Crystal & Symmetry & Case & Functional & Remark & Result \\
\hline
AlN (P63mc) with Se on 6.25% of the N sites (3.0×10²¹ cm⁻³) & - & periodic array of neutral dopants, at the undoped r2SCAN lattice, no spin-orbit coupling & HSE06 on r2SCAN geometries & not checked against measurements; the structure may be peculiar to so small a cell & mean energy of the minority-spin Se p level in the valence band (above the valence band edge) -0.280 eV; bottom of the minority-spin Se p level in the valence band (above the valence band edge) -0.49 eV; top of the minority-spin Se p level in the valence band (above the valence band edge) -0.15 eV; filling of the minority-spin Se p level in the valence band 100 %; share on Se of the minority-spin Se p level in the valence band 29 % \\
short-circuited TiN(111)/Al0.67Sc0.33N(0001)/TiN(111) capacitor with a wurtzite film and Ti-terminated electrodes & - & film 8 cation planes thick, ordered alloy, zigzag chains of the rarer cation, NaCl-structure TiN coherently strained to the film, abrupt single-domain model, Nb-substituted first metal plane of the top electrode, P away from the top interface & r2SCAN+rVV10 & the same calculation in HSE06 missed its lab check; the electrode is strained by up to 5.6% & electron barrier (interface that the polarization points away from) 0.74 eV; electron barrier (interface that the polarization points toward) 1.76 eV; hole barrier (interface that the polarization points away from) 2.66 eV; hole barrier (interface that the polarization points toward) 1.63 eV \\
gaseous SiO(OH)2 & - & name: dihydroxooxosilicon & G0W0@ωB97X-D3(BJ)//ωB97X-D3(BJ) & not checked against measurements & binding energy of occupied level 9 (counted from the highest, with levels of like energy grouped) 20.8 eV; binding energy of occupied level 10 (counted from the highest, with levels of like energy grouped) 28.6 eV; binding energy of occupied level 11 (counted from the highest, with levels of like energy grouped) 33.0 eV \\
Cl adsorbed at the Si termination of IrSi(011) (b < a < c axis convention) in the presence of 4.4 pre-adsorbed PF3 per nm² & - & 1.57 nm² surface supercell & rev-vdW-DF2 & this method missed its lab check on clean surfaces & adsorption energy (negative if bound) -3.37 eV; change in adsorption energy from the clean surface (positive if weaker) 0.28 eV \\
hydroxylated α-cristobalite SiO2(101) with 4.9 single silanols per nm² & - & reaction O-Fe(iPr-amd)* + HCOOH → O-Fe(O2CH)* + HiPr-amd (co-reactant's ligand exchange; following O-H* + Fe(iPr-amd)2 → O-Fe(iPr-amd)* + HiPr-amd; the grafted Fe is bonded to one O and one OH of the surface; iPr-amd = N,N'-diisopropylacetamidinato), surface cell area 1.63 nm² & RPBE//r2SCAN+rVV10 & r2SCAN+rVV10 missed its lab check on barriers; a lower path may exist & activation barrier (from the adsorbed state) 0.08 eV; transition-state energy (relative to the separated reactants) -0.11 eV; reverse barrier (from the adsorbed products) 0.49 eV; overall barrier (largest rise from any state to a later one, desorption included) 0.08 eV \\
an extra Ti atom in amorphous Ru50Ti50 & - & relaxed from the largest voids, mean over sites & RPBE on r2SCAN geometries & the same calculation in r2SCAN missed its lab check; a learned potential made the glass; single hops understate the barrier to diffusion & barrier of the easiest single hop 1.38 eV \\
the reaction SiClF2* → SiClF* + F* on Si-terminated ZrSi2(021) (axes c < a < b) & - & - & optB88-vdW//rev-vdW-DF2 & the same calculation in rev-vdW-DF2 missed its lab check & activation barrier from the adsorbed reactant 0.96 eV \\
gaseous AsBr & - & name: arsenic monobromide & binary-encounter-Bethe (BEB) theory on Hartree-Fock orbitals with an ωB97M-V threshold & this method missed its lab check & peak total electron-impact ionization cross section 8.28 Å² \\
bare β-Si3N4(0001) & - & surface N atom (bonded to H and 2 Si; 0.3 Å below the adsorbate-free surface's top heavy atom) beside reacted SiH(NMe2)3 (split into C6H18N3Si (on N and Si) and H (on N)), coverage 0.67 per nm² & HSE06 ΔSCF on r2SCAN+rVV10 geometries & its lab check passed, but had no case like this; the surface is metastable, as it has a lower form; other products may be lower & core-level N 1s binding energy (from the vacuum level of the adsorbate-free surface, calibrated to one measured line) 403.60 eV; core-level N 1s binding-energy shift (relative to the substrate's own line) 0.95 eV \\
amorphous In-Ga-Zn oxide (In:Ga:Zn = 5:1:3) & - & In atom (bonded to 4 O; to 5 O without the defect; 2.56 Å from the defect) at an O vacancy (charge +2; the missing O was bonded to 2 In and 2 Zn; nearest metals In at 2.1 Å, Zn at 2.2 Å, In at 2.6 Å, Zn at 2.8 Å and In at 3.4 Å) & HSE06 on r2SCAN geometries & such values missed their lab check, which had only other elements; a learned potential made the glass & quadrupole coupling C_Q of ¹¹⁵In 287 MHz \\
cubic Cu (copper) & #225 & foreign Sb atom on the (111) crystal face, Sb_Cu substitution in the A-step edge row, unreconstructed (557) vicinal with 12.4 Å wide terraces, 1 Sb per 7.6 Å of step & PBEsol & - & height above the unrelaxed step edge 0.26 Å; offset from the unrelaxed step edge towards the lower terrace 0.08 Å; shortest Sb-Cu distance 2.60 Å \\
Pca2_1 HfO2 (010) slab in vacuum (6 cation layers) & - & polar axis c, 2×1 cell, bare, doped with 1 Si for Hf per 53 Å² cell, dopants in the second cation layer at the face with the higher vacuum level before doping & one-shot HSE06 on r2SCAN+rVV10 orbitals and geometries & not checked against measurements; the k-mesh can miss a band edge & ionisation energy (face with the higher vacuum level before doping) 8.64 eV; ionisation energy (face with the lower vacuum level before doping) 8.88 eV; electron affinity (face with the higher vacuum level before doping) 3.16 eV; electron affinity (face with the lower vacuum level before doping) 3.40 eV; calculated band gap (counting any surface states) 5.48 eV \\
adsorbate-free Mo(110) & - & band of the bend of CH bonded to two C and three Mo (mixed with the bend of CH bonded to two C and two Mo; bend of CH bonded to two C, Mo and Pt; the highest in wavenumber of 4 such; 4 modes per cell) at the reacting site after the step Pt(MeCp)Me3 → Pt(MeCp)Me2* + Me*, 1.1 nm² supercell & PBEsol & not checked against measurements; other bonds also changed, which the equation doesn't show; the product may have lower forms & infrared intensity (per cell, field normal to the surface) 0.2 km/mol \\
C-type scandium oxide & - & Sc vacancy (VSc), 6-fold O-coordinated Sc site, mean distance 2.12 Å, total magnetic moment 1 μB for q = -2 and 0 μB for q = -3 & r2SCAN & one charge is never the lowest (negative U); from an extrapolated curve; such values missed their lab check & relaxation energy (charge -2, from the geometry of charge -3) 0.68 eV; Huang Rhys factor (charge -2, from the geometry of charge -3) 13 \\
amorphous Ru48W12N40 & - & melt-quenched, atoms at rest & PBEsol + Kubo-Greenwood & the same calculation in r2SCAN missed its lab check on glasses; a learned potential made the glass & residual resistivity 194 μΩ cm \\
free-standing (-111) slab of monoclinic (P21/c) Hf0.5Zr0.5O2 with 6 cation layers & - & Hf and Zr in alternate planes, 2×1 cell, bare, doped with 1 Si for Hf per 88 Å² cell, dopants in the outermost cation layer & r2SCAN+rVV10 & not checked against measurements & solution energy (taking up α-cristobalite and giving off monoclinic HfO2) 0.899 eV per Si; change on doping in the vacuum-level step (face near the dopants minus far face) 0.43 eV \\
Ag(111)/wz-ZnO(0001)/Ag(111) heterostructure under short-circuit conditions & - & 8 cation planes thick, fcc Ag strained to fit the film, abrupt single-domain model, at the interface that the polarization points toward & r2SCAN+rVV10 & not checked against measurements & areal density of contacts from the film's Zn to the electrode's Ag 25.9 per nm²; shortest length of contacts from the film's Zn to the electrode's Ag 2.64 Å; mean length of contacts from the film's Zn to the electrode's Ag 2.77 Å \\
TiN(111), with a full layer of NH in the places of the next N & - & reaction N-H* + ZrCp(NMe2)3 → N-Zr(C5H5)(NMe2)2* + HNMe2 (first ligand exchange), 0.93 nm² cell & RPBE//r2SCAN+rVV10 & not checked against measurements & adsorption energy before reaction (negative if bound) 0.70 eV; reaction energy (from the separated reactants to the separated products) 1.21 eV; reaction energy (from the separated reactants to the adsorbed products, before desorption) 3.17 eV \\
the reaction Al(iPr-amd)Cl2* → AlCl2* + iPr-amd* on Al/Cu-terminated θ-CuAl2(101) & - & iPr-amd: N,N'-diisopropylacetamidinate & RPBE//rev-vdW-DF2 & this method puts whole depositions too far uphill & reaction energy (each species adsorbed separately) 0.12 eV \\
gaseous AlCl3(OH2) & - & name: aquatrichloroaluminium & G0W0@ωB97X-D3(BJ)//ωB97X-D3(BJ) & - & binding energy of occupied level 1 (counted from the highest, with levels of like energy grouped) 11.4 eV \\
amorphous Ga-Zn oxide (Ga:Zn = 1:2) & - & Ga atom (bonded to 4 O; 2.65 Å from the defect) at an O vacancy (charge +2; the missing O was bonded to 2 Ga and 2 Zn; nearest metals Zn at 2.1 Å, Ga at 2.5 Å, Ga at 2.6 Å, Ga at 2.6 Å and Zn at 2.7 Å) & r2SCAN & not checked against measurements; a learned potential made the glass; without the cell's charged background, about 0.2 eV higher per unit of positive charge; with the core hole its sign may differ & initial-state Ga 1s binding-energy shift (relative to its element's mean in the defect-free film) -0.22 eV; initial-state Ga 1s binding-energy shift (relative to the same atom without the defect) 0.02 eV \\
initially bare Si(100), with buckled dimers (p(2×2)), after adding 16.9 F per nm² & - & one impact of a neutral 25 eV Ar atom, incident along the normal, aimed at a point 0.1 Å from the highest Si atom, on a line that passes 1.43 Å from F 0.7 Å above the top and 1.53 Å from F 0.7 Å above the top, slab at 0 K, depths below the host's highest atom, negative above it & r2SCAN molecular dynamics & the total energy wasn't well conserved; one trajectory, not a mean & kinetic energy of the projectile (at 1.2 fs) 25.03 eV; kinetic energy of the projectile (at 7.1 fs) 24.87 eV; kinetic energy of the projectile (at 13 fs) 23.28 eV; kinetic energy of the projectile (at 20.4 fs) 13.39 eV; kinetic energy of the projectile (at 24.6 fs) 4.30 eV; kinetic energy of the projectile (at 50.2 fs) 0.63 eV \\
reaction Pt(CH2CHCH2)2* → Pt(CH2CHCH2)* + CH2CHCH2* on Si-terminated PtSi(011) (axes b < a < c) precovered with 17.7 Pt per nm² & - & 1.58 nm² surface supercell & harmonic transition-state theory on rev-vdW-DF2 & this method missed its lab check on clean surfaces' barriers; the surface itself rearranges; may be too fast, as any rise to the separated fragments isn't counted & log10 of the forward rate constant in s⁻¹ (200 °C) 9.7; log10 of the forward rate constant in s⁻¹ (300 °C) 10.2; log10 of the forward rate constant in s⁻¹ (400 °C) 10.6; log10 of the reaction probability per collision from the gas (300 °C) 0.0 \\
(0001) surface of α-Al2O3, hydroxylated with 15.3 bridging OH per nm² & - & reaction O-H* + O-Ta(NMe2)4* → (O)2Ta(NMe2)3* + HNMe2 (later ligand exchange; following O-H* + Ta(NMe2)5 → O-Ta(NMe2)4* + HNMe2; the grafted Ta is bonded to one O of the surface), 1.37 nm² surface cell & r2SCAN+rVV10 & - & zero-point correction to the activation barrier -0.10 eV; zero-point correction to the reaction energy (to the separated products) 0.03 eV \\
ordered Hf0.5Zr0.5O2 & #7 & Si–La complex (SiHf–LaZr), polar orthorhombic phase, Hf and Zr in alternate (001) planes, charge -1, C1 symmetry, atom: the defect's Si, with 4 O as neighbours & r2SCAN & - & on-site force constant (stiffest axis, with all other atoms held) 37.0 eV/Å²; on-site force constant (middle axis, with all other atoms held) 34.6 eV/Å²; on-site force constant (softest axis, with all other atoms held) 29.4 eV/Å² \\
zinc-blende Si0.5Ge0.5 & #216 & Zn at the Si position (ZnSi), ordered-alloy cell, N↑ − N↓ equivalent to 2 μB with defect charge 0 and 1 μB with defect charge -1 & DD-r2SCAN & the spin is unsure; depends on the cell's size & transition level above valence band (0/-1) 0.18 eV; transition level below conduction band (0/-1) 0.92 eV \\
gas-phase protolysis Ni(CH2CHCH2)Cp + HN(CH3)2 → Ni(N(CH3)2)Cp + CH3CHCH2 & - & - & ωB97X-D3(BJ) & - & Ni-N distance (new bond in the first product) 1.79 Å; Ni-N Mayer bond order (new bond in the first product) 1.02; Hirshfeld charge on the Ni in the first product 0.25 e; H-C distance (new bond in the second product) 1.10 Å; H-C Mayer bond order (new bond in the second product) 0.96 \\
Ni(CH2CHCH2)2 on Ni/Si-terminated NiSi(111) with 5.2 preadsorbed Cl atoms/nm² & - & 1.16 nm² surface supercell & optB88-vdW//rev-vdW-DF2 & the same calculation in rev-vdW-DF2 missed its lab check on clean surfaces; the layer rearranges into a higher form than its reference, and a lower one may exist; the search may have missed a lower arrangement of the layer & adsorption energy (negative if bound) -1.70 eV \\
non-crystalline In–Ga–Zn oxide with [In]:[Ga]:[Zn] = 1:1:2 & - & Zn atom (bonded to 4 O at 1.91 to 2.27 Å), sample 7, generated by quenching, no defect introduced & HSE06 on r2SCAN geometries & such values missed their lab check; a learned potential made the glass & quadrupole coupling C_Q of ⁶⁷Zn -29.0 MHz \\
gaseous Hf(OH)2I2 & - & - & ωB97X-D3(BJ) & - & dipole moment 3.77 D \\
elementary reaction Ta(CH3O)5(NH)* + H* → Ta(CH3O)4(NH)* + CH3OH* on ε-TaN(10-11) with N termination & - & - & optB88-vdW//rev-vdW-DF2 & the same calculation in rev-vdW-DF2 missed its lab check; a much lower path may exist; further bonds break past the saddle & activation barrier from the separately adsorbed reactants 2.26 eV \\
non-crystalline In–Ga–Zn oxide with [In]:[Ga]:[Zn] = 2:3:1 & - & O atom (bonded to 1 In and 2 Ga; to 2 Ga without the defect; 3.26 Å from the defect) at an O vacancy holding one H (charge +1; as H on metal; the missing O was bonded to 1 In, 2 Ga and 1 Zn; nearest metals Ga at 1.8 Å, Zn at 2.2 Å, In at 2.4 Å, Ga at 3.1 Å and Zn at 3.5 Å) & HSE06 on r2SCAN geometries & such values missed their lab check; a learned potential made the glass; includes a lasting rearrangement of the glass; the sign means little, as η is near 1 & quadrupole coupling C_Q of ¹⁷O 4.39 MHz \\